We ran r2SCAN meta-GGA on ordered CaHf0.5Ti0.5Sb2 (P21/m, No. 11) (superlattice period 2 + 2) and found that its average nearest-neighbor distance around Ti (CN = 6) is 2.849 Å and its average nearest-neighbor distance around Hf (CN = 6) is 2.911 Å.